* a free-standing (0001) film of 6 cation layers cut from wurtzite (P63mc) ZnO, 2×2 cell, with 1 × (Cl⁻ added on the positive face and H⁺ added on the negative face) per 36 Å² cell: LDA on r²SCAN+rVV10 geometries (remark: not checked against measurements; unsure, as the film's gap is nearly or fully closed in r2SCAN+rVV10; sensitive to the arrangement of H) vacuum level step across the film (positive-polarization side minus negative-polarization side) -1.59 eV